Compound	System	Method	Remark	Quadrupole coupling C_Q of ¹⁷O [MHz]
amorphous InGaZnO$_4$ with a low mass density of 5.53 g cm⁻³	O atom (bonded to 4 In; 3.38 Å from the defect) at an O vacancy (charge 0; the missing O was bonded to 2 In, 1 Ga and 1 Zn; nearest metals Ga at 1.4 Å, Zn at 1.6 Å, In at 2.5 Å, In at 2.9 Å and Ga at 3.1 Å)	LAK on r²SCAN geometries	such values missed their lab check; a learned potential made the glass	2.47